Calculated properties

At the r²SCAN level, PdSi in No. 62 (MnP-type, b < a < c, (010)[100] shear, all other stress components relaxed) shows a strain normal to the shear plane at 21% shear strain of 4.4 %, a strain normal to the shear plane at 24.5% shear strain of 5.1 % and a strain normal to the shear plane at 28% shear strain of 5.9 %.
At the r²SCAN level, RuSi in Pm-3m (in shear on (110) along [1-11], other stresses relaxed) shows a strain normal to the shear plane at 1.4% shear strain of 0.0 %, a strain normal to the shear plane at 3.5% shear strain of 0.1 %, a strain normal to the shear plane at 7% shear strain of 0.5 % and a strain normal to the shear plane at 10.5% shear strain of 1.2 %.
At the r²SCAN level, an ordered alloy with boron at a site fraction x = 1/8 on the indium sublattice of InP in No. 216 (charge-neutral In₇BP₈ cell with F-43m symmetry, sheared on the (111) plane in the [11-2] direction, remaining stresses relaxed to zero) shows a strain normal to the shear plane at 1.4% shear strain of 0.0 %, a strain normal to the shear plane at 3.5% shear strain of 0.0 %, a strain normal to the shear plane at 7% shear strain of 0.0 %, a strain normal to the shear plane at 10.5% shear strain of 0.0 %, a strain normal to the shear plane at 14% shear strain of 0.0 % and a strain normal to the shear plane at 17.5% shear strain of -0.1 %.
According to PBEsol, Co in P63/mmc (under a constant hydrostatic tension of 2 GPa, in shear on (0001) along [1-100], other stresses relaxed, stress and strain counted from the hydrostatic state) has a strain normal to the shear plane at 1.4% shear strain of 0.0 %, a strain normal to the shear plane at 3.5% shear strain of 0.1 %, a strain normal to the shear plane at 7% shear strain of 0.3 %, a strain normal to the shear plane at 8.8% shear strain of 0.5 %, a strain normal to the shear plane at 9.3% shear strain of 0.5 % and a strain normal to the shear plane at 10.5% shear strain of 0.6 %.
At the r²SCAN level, Cu in No. 225 (shear plane (111), shear direction [1-10], remaining stresses zero) shows a strain normal to the shear plane at 17.5% shear strain of 0.2 %.
At the r²SCAN level, Pd₂Al₃ in No. 164 (D5₁₃ structure, (10-11)[-12-10] shear, all other stress components relaxed) (remark: the indices depend on the axes' setting, which may be turned 180° about c from the usual one; past the first instability in r2SCAN) shows a strain normal to the shear plane at 24.5% shear strain of 0.1 %, a strain normal to the shear plane at 25.7% shear strain of 0.0 %, a strain normal to the shear plane at 28% shear strain of -0.3 % and a strain normal to the shear plane at 31.5% shear strain of -0.5 %.
According to r²SCAN, InAs in F-43m (in shear on (110) along [1-10], other stresses relaxed) has a strain normal to the shear plane at 42% shear strain of -9.3 %, a strain normal to the shear plane at 45.5% shear strain of -10.7 %, a strain normal to the shear plane at 49% shear strain of -12.0 % and a strain normal to the shear plane at 52.5% shear strain of -13.4 %.
According to r²SCAN, CuI in F-43m (in shear on (111) along [11-2], other stresses relaxed) has a strain normal to the shear plane at 1.4% shear strain of 0.0 %, a strain normal to the shear plane at 3.5% shear strain of 0.0 %, a strain normal to the shear plane at 7% shear strain of 0.0 %, a strain normal to the shear plane at 10.5% shear strain of -0.1 %, a strain normal to the shear plane at 14% shear strain of -0.2 % and a strain normal to the shear plane at 17.5% shear strain of -0.4 %.
At the r²SCAN level, AuSn in No. 194 (structure type NiAs, shear plane (0001), shear direction [2-1-10], other σ_ij = 0) (remark: past the first instability in r2SCAN) shows a strain normal to the shear plane at 17.5% shear strain of 1.6 %, a strain normal to the shear plane at 21% shear strain of 2.8 %, a strain normal to the shear plane at 22.4% shear strain of 3.4 %, a strain normal to the shear plane at 24.5% shear strain of 4.7 % and a strain normal to the shear plane at 28% shear strain of 10.8 %.
At the r²SCAN level, an ordered alloy with aluminum at a site fraction x = 1/8 on the gallium sublattice of GaAs in No. 216 (charge-neutral Ga₇AlAs₈ cell with F-43m symmetry, sheared on the (111) plane in the [11-2] direction, remaining stresses relaxed to zero) shows a strain normal to the shear plane at 42% shear strain of -1.7 % and a strain normal to the shear plane at 45.5% shear strain of -2.0 %.
At the r²SCAN level, Ru₂Al₃ in No. 139 (structure type Os₂Al₃, shear plane (010), shear direction [100], other σ_ij = 0) shows a strain normal to the shear plane at 21% shear strain of 2.3 %.
According to PBEsol, CoFe in No. 221 (shear plane (112), shear direction [-1-11], remaining stresses zero) has a strain normal to the shear plane at 19.2% shear strain of 4.0 % and a strain normal to the shear plane at 21% shear strain of 4.3 %.
At the r²SCAN level, CdS in No. 186 (wurtzite phase, under pure shear stress on the (10-10) plane in the [-12-10] direction) shows a strain normal to the shear plane at 21% shear strain of 2.3 %, a strain normal to the shear plane at 24.5% shear strain of 2.7 %, a strain normal to the shear plane at 26.3% shear strain of 2.9 %, a strain normal to the shear plane at 28% shear strain of 3.1 %, a strain normal to the shear plane at 29.8% shear strain of 3.2 % and a strain normal to the shear plane at 31.5% shear strain of 3.4 %.
At the r²SCAN level, TaN in No. 189 (ε structure, shear loading along [2-1-10] on (01-10), remaining stress components relaxed to zero) shows a strain normal to the shear plane at 1.4% shear strain of 0.0 %, a strain normal to the shear plane at 3.5% shear strain of 0.0 %, a strain normal to the shear plane at 7% shear strain of 0.0 %, a strain normal to the shear plane at 10.5% shear strain of 0.1 %, a strain normal to the shear plane at 14% shear strain of 0.2 % and a strain normal to the shear plane at 17.5% shear strain of 0.2 %.
According to r²SCAN, Mo₃Si in No. 223 (structure type Cr₃Si, shear plane (011), shear direction [100], other σ_ij = 0) has a strain normal to the shear plane at 21% shear strain of 1.5 % and a strain normal to the shear plane at 24.5% shear strain of 2.0 %.
At the r²SCAN level, MoSi₂ in No. 180 (C40, [-12-10](0001) shear, all other σ_ij = 0) (remark: treated as a metal, though r2SCAN gives it a small gap) shows a strain normal to the shear plane at 1.4% shear strain of 0.0 %, a strain normal to the shear plane at 3.5% shear strain of 0.1 %, a strain normal to the shear plane at 7% shear strain of 0.3 %, a strain normal to the shear plane at 10.5% shear strain of 0.6 %, a strain normal to the shear plane at 14% shear strain of 1.1 % and a strain normal to the shear plane at 17.5% shear strain of 1.7 %.